First-principles data

Crystal; Symmetry; Method; Wavenumber ν̃ of the most intense IR line [1/cm]; IR intensity of the most intense mode [km/mol]; Total IR intensity [km/mol]; Maximum polar-mode LO frequency ω_LO [1/cm]
AgInTeSe; #24; r2SCAN+rVV10 and r2SCAN; 195; 104; 533; 211
cupric selenate (CuSeO4); #62; r2SCAN and HSE06; 709; 665; 3069; 962